First-principles data

PET-OMat-S (machine-learned potential) predicts that a Sb dopant on a Te site (site 2 of 5) in rhombohedral In7Te10 in R32, no. 155 (on 1 of 20 sublattice sites) has a substitution energy of 0.2 eV. PET-OMat-S (machine-learned potential) gives a Bi dopant on a Sn site in trigonal SnSi2Ge3 in P3m1, no. 156 (on 1 of 4 sublattice sites) a substitution energy of 0.8 eV.